{"formula": "Ir2S3", "sg": "Pbcn", "xc": "DFT (PBE)", "lattice parameter along the a axis [Å]": 8.531}